1. a-SiO2 surface at a coverage of 4.1 OH/nm², band of the symmetric C-H stretch of CH3 bonded to O (2 modes per cell) at the reacting site after the step O-H* + SiPh(OMe)3 → O-SiPh(OMe)2* + MeOH, lateral cell size 1.5 nm²: PBEsol (remark: one small patch, and a learned potential made the glass; the product may have lower forms) ⟨d⟩ of the stretching bonds 1.105 angstrom
2. bare Si(001) slab with the (2×1) reconstruction, band of the symmetric Si-Cl stretch of Cl bonded to Si (mixed with the motion of the slab's own bonds; Si-Si stretch of Si bonded to three Cl and Si; one mode per cell) at the reacting site after the step SiHCl3(g) → SiCl3* + H* (at the two atoms of one dimer (bare Si and bare Si)), lateral cell size 2.4 nm²: PBEsol (remark: the product may have lower forms) ⟨d⟩ of the stretching bonds 2.056 angstrom